Simulation summary

Calculations on a Ga atom (neighbours O at 1.79, 1.80 and 1.87 Å; nearest metal Zn at 2.87 Å; 1.6 Å from the defect) with the most spin in its sphere at an O vacancy (charge +1; the missing O was bonded to 2 In, 1 Ga and 1 Zn; nearest metals Ga at 1.6 Å, Zn at 2.0 Å, In at 2.1 Å, In at 2.5 Å and Zn at 3.3 Å) in amorphous InGaZnO4 (cooled at 3 K/ps) with HSE06 on r2SCAN geometries (remark: not checked against measurements; a learned potential made the glass; this method's Ga and In couplings were 30 to 70% too small in two measured radicals; the isotropic part lacks core polarization; this form is never the stable one in HSE06) yield a Fermi contact term of the ⁶⁹Ga nucleus of 554 MHz, a principal ⁶⁹Ga hyperfine coupling constant of smallest magnitude of 499 MHz, an intermediate-magnitude ⁶⁹Ga A-tensor principal component of 503 MHz and a ⁶⁹Ga hyperfine tensor eigenvalue of greatest magnitude of 660 MHz.

With optB88-vdW//PBE0-D3(BJ), we obtain for the gas-phase reaction Ru(CH2CHCHCH2)(CO)3 → Ru(CH2CHCHCH2)(CO)2 + CO (remark: the same calculation in ωB97M-V missed its lab check) a ΔH_rxn at 298 K of 172.2 kJ mol⁻¹.

Calculations on an I atom (bonded to Ti; accepting an H bond from O; one of 2 alike) of intact adsorbed TiI4 on amorphous SiO2 with 4.1 OH per nm² (coverage 0.69 per nm²) with PBEsol ΔSCF on r2SCAN+rVV10 geometries (remark: not checked against measurements; one small patch, and a learned potential made the glass; the surface is metastable, as it has a lower form) yield a core-level I 3d5/2 binding-energy shift (relative to I bonded to Ti in gaseous titanium tetraiodide) of -1.42 eV.

Calculations on the etch step *MoI2 + *I → MoI3(g) (the Mo is an adatom, and takes I from the terrace) on Mo(110) at a terrace loading of 0.9 I/nm² (simulation cell with a 1.12 nm² cross-section parallel to the surface) with RPBE//r2SCAN+rVV10 (remark: not checked against measurements; the open-shell product is less sure) yield an effective barrier including desorption, defined as the largest rise from any state to a later state of 5.32 eV.